formula; space group; system; functional; remark; Fermi velocity averaged over the Fermi surface [×10⁵ m/s]
Y₃Os₈B₆; Fmmm; r2SCAN-relaxed structure, a < b < c; LAK; -; 3.04
klockmannite CuSe; -; DFT-r2SCAN optimised crystal structure; r2SCAN+SOC; -; 5.32
sudburyite (PdSb); P63/mmc; r2SCAN structure; DFT-HSE06; -; 11.3
Ni₂AuSn₄; R-3m; DFT-r2SCAN optimised crystal structure; DFT-HSE06; -; 10.8
LaAuIn; P-62m; DFT-r2SCAN optimised crystal structure; DFT-PBEsol; -; 4.00
CaSn₃; Pm-3m; DFT-r2SCAN optimised crystal structure; LAK; the lattice has imaginary phonons at 295 K in one or more functionals; 10.9
Ta₃Ni₂Si; Fd-3m; DFT-r2SCAN optimised crystal structure; DFT-PBEsol; -; 1.47
SrSn₃; R-3m; DFT-r2SCAN optimised crystal structure; LAK; -; 6.38
CaPdIn₂; Cmcm; after r2SCAN structural relaxation, unit cell with a < c < b; r2SCAN+SOC; -; 7.39
Li3Pd; Fm-3m; r2SCAN structure; r2SCAN+SOC; -; 8.94
NiSi₂P₃; Imm2; after r2SCAN structural relaxation, unit cell with a < c < b; DFT-r2SCAN; -; 4.88
SrPtGe3; I4mm; r2SCAN structure; DFT-PBEsol; -; 7.91
CaMgPd; Pnma; geometry optimized at the r²SCAN level, axis convention b < a < c; DFT-PBEsol; -; 6.59
V₃Zn₂N; P4₁32; DFT-r2SCAN optimised crystal structure; DFT-PBEsol; -; 1.78
SrMgIn₃; I-4m2; DFT-r2SCAN optimised crystal structure; r2SCAN+SOC; -; 9.35
Rb₂LaNb₂O₇; Cmcm; r2SCAN-optimized geometry, lattice parameters a > b > c; DFT-r2SCAN; -; 5.71
LaAuAl₃; I4mm; DFT-r2SCAN optimised crystal structure; r2SCAN+SOC; -; 7.86
shandite-type Rh₃Pb₂S₂; -; DFT-r2SCAN optimised crystal structure; DFT-PBEsol; -; 3.66
YRe₄Si₂; P4₂/mnm; DFT-r2SCAN optimised crystal structure; DFT-HSE06; -; 4.88
Ca₅Au₄; P2₁/c; r²SCAN meta-GGA geometry, axes labelled b, a, c from longest to shortest; LAK; -; 4.38
KRh2As2; I4/mmm; r2SCAN structure; DFT-HSE06; -; 7.02
WRh₃; P6₃/mmc; DFT-r2SCAN optimised crystal structure; DFT-r2SCAN; -; 4.25
skutterudite RhP₃; -; DFT-r2SCAN optimised crystal structure; DFT-PBEsol; its Fermi surface is small, so slight doping could change this greatly; 3.75
ScOsGe; P-62m; r2SCAN structure; DFT-PBEsol; -; 3.95